{"compound": "RbPd2Tl", "space_group": "Cmmm", "method": "r²SCAN", "net magnetic moment [μB per atom]": 0.00}
{"compound": "orthorhombic K2Be5C3N8", "space_group": "Pmm2, no. 25", "method": "r²SCAN+rVV10", "net magnetic moment [μB per atom]": 0.00}
{"compound": "cubic YTaOs4", "space_group": "F-43m, no. 216", "method": "GGA-PBE", "net magnetic moment [μB per atom]": 0.00}
{"compound": "HgIBr", "space_group": "Cm", "method": "r²SCAN+rVV10", "net magnetic moment [μB per atom]": 0.00}
{"compound": "monoclinic K4ZnFe2GeS8", "space_group": "P2, no. 3", "method": "r²SCAN", "net magnetic moment [μB per atom]": 0.00}
{"compound": "orthorhombic Zn3TaO3F5", "space_group": "Pmm2, no. 25", "method": "r²SCAN", "net magnetic moment [μB per atom]": 0.00}
{"compound": "tetragonal cesium hexachloropalladate(IV)", "space_group": "I4/mmm, no. 139", "method": "r²SCAN+rVV10", "net magnetic moment [μB per atom]": 0.00}
{"compound": "TiTcSi", "space_group": "P4/nmm", "method": "r²SCAN", "net magnetic moment [μB per atom]": 0.25}